- wurtzite gallium nitride [P6_3mc], Cd_Ga-Ga_i, charge +1, spin 1/2, about Cs symmetry, nucleus: Ga with 3 N at 1.93 to 2.02 Å, 1 Cd at 2.43 Å and 5 Ga at 2.46 to 2.60 Å, part of the defect and with the most spin: PBEsol on HSE06 geometries (remark: this charge is never the stable one; the isotropic part lacks core polarization) Fermi contact term for ⁶⁹Ga 3610 MHz, b(⁶⁹Ga) (axial hf term, A∥ = a + 2b) 46.5 MHz